First-principles data

Compound, Case, Functional, Mean Ru-F bond length between added atoms and substrate [Å]
hcp-Ru(10-10) slab with one F atom adsorbed per supercell, "as-cut d12 = 0.78 Å, 92 Å² surface cell", r2SCAN, 2.11